DFT results

NaV2SbO8 in C2/m
functional: DFT-r2SCAN
effective mass of electrons along the crystallographic b axis: 1.1 m0
electron effective mass perpendicular to the bc plane: 5.9 m0
effective electron mass in the c direction: 28 m0